* Sc4InGa3N8 [P2/m]: PET-OMAD-S (machine-learned potential) volume 10.9 Å³/atom
* GeSiTi [F222]: PBEsol density of states within about 0.2 eV of the Fermi level 0.365 states/eV per atom
* Pt3Se5Te [P3m1]: rVV10 density of states within about 0.4 eV of the Fermi level 0.317 states/eV per atom
* ScAlN2 [R3m], (11-20) surface, 11.5 Å film: HSE06 ionization potential 4.75 eV